Crystal & Symmetry & Case & Theory & Remark & Result \\
\hline
the gas-phase dissociative ionization e⁻ + HfCp2Cl → HfCp2 + Cl⁺ + 2 e⁻ & - & - & ωB97M-V//ωB97X-D3(BJ) & not checked against measurements; a ground state's spin is unsure & thermodynamic energy threshold E_thr at 0 K 18.50 eV \\
the gas-phase dissociative electron attachment e⁻ + GaCl2(NHtBu) → GaCl(NHtBu)⁻ + Cl & - & - & r2SCAN-D4//ωB97X-D3(BJ) & not checked against measurements & thermodynamic energy threshold E_thr at 0 K 2.05 eV \\
one NO molecule on free-standing pristine hexagonal bilayer SiO2 & - & in its physisorption well on the way in & HSE06-D3(BJ) on r2SCAN+rVV10 geometries & - & net spin moment 1 μ_B; computed HOMO–LUMO gap at the Γ point in a periodic sheet of 84 atoms 2.81 eV \\
In0.5Ga0.5As (110) surface, otherwise clean & - & reaction CH3* + H* → CH4(g) (recombinative desorption) at two bonded surface atoms (Ga-CH3 and As-H), in-plane supercell area 1.46 nm² & HSE06-D3(BJ)//r2SCAN+rVV10 & not checked against measurements; one random arrangement of the alloy & overall reaction energy, products separated -0.16 eV; ΔE_r to the adsorbed product state, prior to desorption -0.38 eV; energy of desorption of the gaseous product 0.22 eV \\
gas-phase dissociative electron attachment e⁻ + NEt → C2H5⁻ + N & - & parent molecule: ethylnitrene & r2SCAN-D4//ωB97X-D3(BJ) & not checked against measurements & thermodynamic energy threshold E_thr at 0 K 3.51 eV \\
clean (010)-oriented NiSi surface (Pnma convention, b shorter than a and c) & - & surface Si atom (bonded to 4 Ni and Si, and to C of the adsorbate; 0.2 Å above the adsorbate-free surface's top heavy atom; one of 3 alike) beside intact adsorbed aniline, areal coverage of 0.89 per square nanometer & r2SCAN on r2SCAN+rVV10 geometries & the thin slab distorts; the surface is metastable, as it has a lower form & initial-state Bader charge of Si (no core hole) 0.71 e; QTAIM charge of Si in the presence of the core hole, including the hole's charge -0.21 e; difference between the highest and lowest initial-state Si 2p3/2 shifts of like atoms 0.20 eV \\
orthorhombic Hf0.5Zr0.5O2 between TiN(111) electrodes with 5.6 more O per nm² & - & N atom (bonded to 6 Ti at 2.04 to 2.10 Å; 3.0 Å from the defect's centre; 1.1 Å into the electrode from the electrode's outer plane that the polarization points towards) at O on N's site (1.1 Å into the electrode from the electrode's outer plane that the polarization points towards) in a stack & PBEsol ΔSCF on r2SCAN geometries & atoms' shifts narrowly missed their lab check; one small model of the interface; the oxide has a head-to-head domain wall & ΔE_B(N 1s) relative to the same atom in the defect-free system 0.18 eV; N 1s chemical shift due to initial-state effects, relative to the same atom in the defect-free system 0.13 eV; core-hole screening contribution to the N 1s shift with respect to the same atom in the absence of the defect 0.05 eV \\
the reaction SiBr3I* → SiBr2I* + Br* on Si-terminated C54-TiSi2(111) & - & - & rev-vdW-DF2 & not checked against measurements & reaction energy for separately adsorbed reactants and products -1.14 eV \\
adsorbed Ru(CO) on Ru(0001) with preadsorbed N at 3.9 atoms/nm² & - & slab cell with a surface area of 1.02 nm² & optB88-vdW//rev-vdW-DF2 & the same calculation in rev-vdW-DF2 missed its lab check on clean surfaces; the search may have missed a lower arrangement of the layer & formation energy taking Ru(s), CH4(g), H2O(g) and H2(g) as the reference states 2.48 eV; change in E_ads with respect to the pristine surface (positive = less strongly bound) 0.36 eV \\
gas-phase conversion of SiH(CH3)3 to SiH(CH3)2(OCHO) via protonolysis by HCOOH with release of CH4 & - & - & ωB97X-D3(BJ) & - & Si-O distance (new bond, first product) 1.71 Å; Mayer bond order of the first product's new silicon–oxygen bond 0.98; Hirshfeld partial charge on the Si atom of the first product 0.43 e; r_H–C (new bond in product 2) 1.10 Å; H-C Mayer BO (bond formed, product 2) 1.00 \\
β-CSi & - & Vac_C–H_i pair, 3C polytype, charge 0, spin 1/2, about C2v symmetry, nucleus: C with 4 Si at 1.89 Å, 1.89 Å from the atom with the most spin, mean of 2 alike & r2SCAN on HSE06 geometries & - & integrated spin magnetization in the atom's Voronoi volume 0.049 electrons \\
rock salt-type GaN:Zn,Hf (25% Zn, 25% Hf, relative to all cations) & - & zero external stress, random alloy modelled by one Ga24Zn12Hf12N48 SQS & LDA & the same calculation in r2SCAN+rVV10 missed its lab check & energy above the wurtzite phase 347.4 meV per formula unit \\
polar Pca2₁ phase of Hf0.5Zr0.5O2 with 6.25 cat.% Gd and compensating vacancies on 1.56% of O sites & - & (111) film, +3% biaxial strain, Hf15Zr15Gd2O63 SQS cell, single domain, axis 1 = long axis, axis 3 ∥ P (fluorite reference) & LDA & not checked against measurements & d33,eff of a clamped film along the film normal 2.30 pm/V \\
interstitial O2 molecule in a-InGaO with In:Ga = 1:2 & - & at a site next to a void, relaxing in charge state 0 to triplet O2 with one O–In bond of 2.61 Å and the other O not bonded to any metal & HISS & a learned potential made the glass; not checked against measurements, and a related check on crystals missed; one site in one model & (0/2−) level's depth below the conduction band minimum 1.19 eV; (0/−) level's depth below the conduction band minimum 1.23 eV; (−/2−) level's depth below the conduction band minimum 1.15 eV \\
amorphous InGaZnO_x (In/Ga/Zn molar ratio 3/2/1) & - & Ga atom (bonded to 4 O; 3.93 Å from the defect) at an O vacancy holding one H (charge -1; as H on metal; the missing O was bonded to 2 In and 2 Ga; nearest metals Ga at 2.0 Å, In at 2.1 Å, In at 2.2 Å, Ga at 2.2 Å and In at 3.5 Å) & r2SCAN & such values missed their lab check; a learned potential made the glass; metals trap two of the electrons, and in HSE06 such forms are almost never as stable as charge +1 & ⁷¹Ga QCC (C_Q) 10.9 MHz; EFG tensor asymmetry 0.60 \\
a-InGaZnO4 (cooling rate 270 K/ps) & - & Zn atom (bonded to 5 O at 2.05 to 2.11 Å), defect-free quenched configuration #7 & HSE06 on r2SCAN geometries & such values missed their lab check; a learned potential made the glass & ⁶⁷Zn NMR quadrupolar coupling parameter C_Q 14.6 MHz \\
Sn-doped polar orthorhombic HfO2 (Pca2₁) with Sn on 18.8% of cation sites & - & cell relaxed to zero stress, single Hf26Sn6O64 SQS, all units switched together through Pbcm, oxygen penetrating the cation planes & HSE06 on r2SCAN+rVV10 geometries & - & computed bandgap energy (at the transition state) 4.9 eV \\
B/P co-doped amorphous silica (3 B and 2 P per 14 Si, Si28B6P4O75 supercell) & - & one He atom, most stable site in a single supercell, center 2.98 Å from the nearest unperturbed host atom, shortest guest–host distance d(He–O) = 2.98 Å & r2SCAN+rVV10 & not checked against measurements; the glass is a bond-switching model & solution energy (relative to the free gas, negative if bound) -0.04 eV; vibrational zero-point contribution to the solution energy E_sol 0.01 eV \\
hexagonal MoTe2 & - & Hf_Mo center & DD-RSH-CAM & - & E_ZPL (hole capture, initial charge -2) 0.66 eV; Franck–Condon relaxation energy on hole trapping by the -2 charge state 0.07 eV; E_em (radiative h⁺ capture, initial charge -2) 0.59 eV; free-to-bound emission linewidth at 300 K (hole capture in charge state -2) 0.14 eV \\
CaF2 & Fm-3m, cubic & sodium interstitial migration, path: the lowest for long-range travel, charge +1 & HSE06 & not checked against measurements & migration energy barrier 2.42 eV; pressure derivative of the migration barrier, dE_m/dP 10.9 Å³; biaxial strain sensitivity of the activation energy for migration, (001) plane, tension positive, signed minimum over orientations -88 meV/%; rate of change of the diffusion barrier with equibiaxial tensile strain in the (001) plane, highest value over orientations -82 meV/%; minimum strain derivative of the migration barrier over orientations, uniaxial stress along [110] (tensile strain positive) -60 meV/%; largest (most positive) strain coefficient of the migration energy among orientations, under uniaxial tension along [110] 18 meV/% \\
the gas-phase ion-pair formation e⁻ + AuCl(N2) → AuCl⁻ + N2⁺ + e⁻ & - & - & r2SCAN-D4//ωB97X-D3(BJ) & not checked against measurements & thermodynamic energy threshold E_thr at 0 K 14.77 eV \\
the gas-phase reaction SiF3(NMe2) → SiHF3 + MeN=CH2 & - & - & PBE0-D3(BJ) & not checked against measurements & enthalpy of activation at 298 K (one step) 320.3 kJ mol⁻¹; entropy of activation at 298 K and 1 bar (one step) 1 J/(mol K) \\
aqueous oxidation of the Si-Si bond of Si(AsH2)(SiH3)(OH)-SiH3 (a cluster model of silicon with arsenic) by H2O2 & - & extra explicit H2O: 3, etchant: 1 mol/L, reaction type: multistep oxidation & ωB97M-V/C-PCM//B3LYP-D4 & this method missed its lab check; the change with temperature is unreliable & common logarithm of the transition-state theory (TST) rate per bond per second in 1 molar etchant at 80 °C -5.1 \\
single gas-phase pair of neutral Rb and Lu atoms & - & lowest state identified, atoms colliding head-on, vs. initial relative kinetic energy & scalar-relativistic ωB97M-V & not checked against measurements & apsis of the collision at 1 eV 2.656 Å; apsis of the collision at 3 eV 2.259 Å; apsis of the collision at 10 eV 1.863 Å; apsis of the collision at 30 eV 1.524 Å; apsis of the collision at 100 eV 1.193 Å; apsis of the collision at 300 eV 0.929 Å \\
CH3CN* on Co/Si-terminated CoSi(100) & - & - & rev-vdW-DF2 & - & zero-point energy change on adsorption (ΔZPE) 0.04 eV; net Bader charge of the adsorbate -0.68 e; adsorption-induced work function shift Δφ for a surface area of 1.17 nm² per adsorbate -0.60 eV; largest harmonic frequency of the adsorbed species 3030 cm⁻¹ \\
an adlayer of atomic Br on Si-terminated NbSi2(10-12) & - & 1.53 nm² cell & optB88-vdW//rev-vdW-DF2 & not checked against measurements; the surface itself rearranges; at best metastable in rev-vdW-DF2; may be far too high, as forms that rebuild the surface were set aside & average formation energy per adsorbate at a coverage of 11.1 nm⁻², relative to gas-phase Br2 -1.25 eV; average formation energy per adsorbate at a coverage of 11.7 nm⁻², relative to gas-phase Br2 -1.10 eV \\
single gas-phase pair of neutral Cd and W atoms & - & lowest electronic state found, relative to the separated-atom limit & scalar-relativistic PBE0 & not checked against measurements & interatomic potential energy U(r) at r = 0.4 Å 7924.6 eV; interatomic potential energy U(r) at r = 0.45 Å 5466.8 eV; interatomic potential energy U(r) at r = 0.5 Å 3872.9 eV; interatomic potential energy U(r) at r = 0.6 Å 2098.7 eV; interatomic potential energy U(r) at r = 0.7 Å 1202.0 eV; interatomic potential energy U(r) at r = 0.8 Å 703.5 eV \\
wurtzite Al0.75Sc0.25N with Mg on 4.17% of the cation sites and Zr on 4.17% of the cation sites & - & stress-free, one quasi-random Al32Sc12Zr2Mg2N48 cell & PBEsol & not checked against measurements & cell parameter a 3.263 Å; unit-cell parameter c 4.990 Å \\
monoclinic HfO2 & P2_1/c, monoclinic & Sn_Hf–F_i pair, charge -1, atom: F with 3 Hf at 2.13 to 2.66 Å and 7 O at 2.26 to 2.71 Å, part of the defect & HSE06 ΔSCF on r2SCAN geometries & such values missed their lab check, which had only other elements & F 1s XPS chemical shift vs. F on the O site (q = +1) -2.41 eV \\
amorphous InGaZnO_x (In/Ga/Zn molar ratio 1/1/2) & - & Zn atom (bonded to 4 O at 1.95 to 2.05 Å) (the lower in coupling of 2 such), defect-free quenched configuration #1 & LAK on r2SCAN geometries & such values missed their lab check; a learned potential made the glass & ⁶⁷Zn NMR quadrupolar coupling parameter C_Q -18.3 MHz \\
wurtzite GaN & P63mc & interstitial Fe, charge +3, spin 5/2, about C3v symmetry, nucleus: N with 1 Fe at 1.94 Å and 4 Ga at 2.05 to 2.15 Å, 1.94 Å from the atom with the most spin, mean of 3 alike & PBEsol on HSE06 geometries & - & isotropic part of the nitrogen-14 hyperfine tensor 4.69 MHz; ¹⁴N anisotropic hyperfine constant b (A∥ = a + 2b) -0.20 MHz; ¹⁴N quadrupole coupling constant e²qQ/h 0.23 MHz; integrated spin magnetization in the atom's Voronoi volume 0.269 electrons \\
Lu-doped wurtzite GaN with Lu on 16.7% of cation sites & - & (0001) film, -2% biaxial strain, one Ga40Lu8N48 SQS & LDA & not checked against measurements & thickness-mode electromechanical coupling coefficient kt² 1.9 % \\